crystal; space group; system; theory; remark; result
HfN2Ti; No. 166; neutral titanium antisite on the hafnium site (Ti_Hf), 28-atom simulation cell; GGA-PBEsol; -; DOS near E_F (about ±0.4 eV) 0.407 states/eV per atom
AlB2-type MnB2; P6/mmm; Li substituting for Mn, 1 in 8; HSE; not the ground state; "DOS near E_F (about ±0.4 eV) 0.251 states/eV per atom; spin polarization ratio near the Fermi energy 33.08 %; total spin moment m_s of the cell 20.69 μ_B; largest on-site spin moment 3.493 μ_B"
Al4HfNi2Y; No. 38; -; DFT-LDA; -; DOS near E_F (about ±0.4 eV) 0.368 states/eV per atom
cadmium selenide; No. 225; hafnium dopant on a cadmium site (Hf_Cd), 12.5% Hf substitution; GGA-PBEsol; -; DOS near E_F (about ±0.4 eV) 0.361 states/eV per atom
Au2SnSrZn; No. 119; aluminum dopant on a zinc site (Al_Zn), 1 out of 5; vdW-DF2; -; DOS near E_F (about ±0.4 eV) 0.456 states/eV per atom
Rb2NbI6; Fm-3m; -; r2SCAN+rVV10; -; DOS near E_F (about ±0.4 eV) 0.764 states/eV per atom
Al7GaPd8; No. 65; pair in the middle configuration; GGA-PBEsol; -; "DOS near E_F (about ±0.4 eV) 0.339 states/eV per atom; pair association energy (negative favors association) 0.002 eV"
Sc5SiTe5; No. 2; phosphorus dopant on a tellurium site (P_Te) (site 3 of 3), 1 out of 15; SCAN+rVV10; -; DOS near E_F (about ±0.4 eV) 0.248 states/eV per atom
AgMnPt2; No. 10; gold dopant on a platinum site (Au_Pt), 1 out of 16; OFR2; -; "DOS near E_F (about ±0.4 eV) 0.559 states/eV per atom; total spin moment m_s of the cell 0.000 μ_B; largest on-site spin moment 3.807 μ_B"
HfOZr3; No. 166; -; optPBE-vdW; -; DOS near E_F (about ±0.4 eV) 0.855 states/eV per atom
FMo3N17Sc15; No. 1; -; HISS; -; DOS near E_F (about ±0.4 eV) 0.154 states/eV per atom
Sc4SbP2S; Cmmm; -; r²SCAN; -; "DOS near E_F (about ±0.4 eV) 0.274 states/eV per atom; Hill-averaged shear modulus G_H 62.82 GPa; Young's modulus E in the Hill approximation 153.9 GPa; energy relative to the composition-weighted average of Sc4Sb3S and Sc4P3S in their Cmmm forms 59.31 meV per atom; Poisson's ratio (Voigt–Reuss–Hill average) 0.225; polycrystalline longitudinal sound velocity 6.573 km/s"
delta3-molybdenum mononitride; -; chromium dopant on a molybdenum site (Cr_Mo) (site 1 of 2), 1 out of 16; HSE; -; DOS near E_F (about ±0.4 eV) 0.269 states/eV per atom
AlCo2Si2; No. 164; -; optB88-vdW; -; DOS near E_F (about ±0.4 eV) 0.333 states/eV per atom
hexagonal tantalum diboride; -; aluminum dopant on a tantalum site (Al_Ta), 12.5% Al substitution; GGA-PBEsol; -; DOS near E_F (about ±0.4 eV) 0.304 states/eV per atom
La2NTe; No. 66; neutral nitrogen self-interstitial (N_i), 32-atom simulation cell; optPBE-vdW; -; DOS near E_F (about ±0.4 eV) 0.428 states/eV per atom
CoNi4Si10; C2/m; -; r²SCAN; -; DOS near E_F (about ±0.4 eV) 0.199 states/eV per atom
Ag2CuGa2; No. 107; -; r²SCAN; -; DOS near E_F (about ±0.4 eV) 0.303 states/eV per atom
GeInNa; No. 216; -; HSE; -; DOS near E_F (about ±0.4 eV) 0.049 states/eV per atom
Ag2Ge4La3Rh2; No. 71; -; HISS; -; DOS near E_F (about ±0.4 eV) 0.403 states/eV per atom
AuC2Cr4Ga; No. 187; boron dopant on a carbon site (B_C), 1 out of 8; GGA-PBEsol; doubtful: the cells may be in different spin or electronic states, so their differences needn't come from the stated change; DOS near E_F (about ±0.4 eV) 0.956 states/eV per atom
CaIn2Pt4Y; No. 187; neutral calcium self-interstitial (Ca_i), 32-atom simulation cell; HSE12s; -; DOS near E_F (about ±0.4 eV) 0.380 states/eV per atom
layered perovskite distrontium ruthenate; -; chlorine dopant on an oxygen site (Cl_O) (next to 2 Ru), 5% Cl substitution; HISS; doubtful: the cell isn't fully relaxed; DOS near E_F (about ±0.4 eV) 0.086 states/eV per atom
Ba5Ca4Sr4; No. 2; magnesium dopant on a strontium site (Mg_Sr), 1 out of 8; GGA-PBEsol; -; DOS near E_F (about ±0.4 eV) 1.377 states/eV per atom